Simulation summary

Crystal  Space group  System  Theory  Distance between Pt and its nearest neighbor Se in the -2 charge state [Å]  Pt displacement from the ideal lattice site, charge state -2 [Å]
MgZn7Se8  F-43m  Pt on Zn's site, an ordered alloy, on the 4b site with 4 Se neighbours at a mean 2.47 Å  DD-RSH-CAM  2.38  1.09